DFT results

[HSE06] AlN (aluminium nitride), Sc_Al-Mg_Al, charge 0, spin 1/2, about Cs symmetry, nucleus: N with 4 Al at 1.89 Å, 2.9 Å from the atom with the most spin, mean of 2 alike: isotropic hyperfine parameter A_iso of ¹⁴N = 2.65 MHz, nitrogen-14 anisotropic hyperfine parameter (A∥ − a)/2 = 3.11 MHz, ¹⁴N NQCC = 0.36 MHz, η_EFG = 0.25, net unpaired spin inside the atomic Voronoi polyhedron = 0.055 electrons, s-orbital spin population in the atom's PAW sphere = 0.002 electrons
[r2SCAN on HSE06 geometries] hexagonal boron nitride, Be_B-Al_B, at the measured lattice, charge 0, spin 1/2, about C1 symmetry, nucleus: N with 2 B at 1.42 Å and 1 Al at 1.77 Å, 2.7 Å from the atom with the most spin (remark: in a test radical the isotropic part was over 25% off the all-electron value): isotropic hyperfine parameter A_iso of ¹⁴N = 8.34 MHz, nitrogen-14 anisotropic hyperfine parameter (A∥ − a)/2 = 3.85 MHz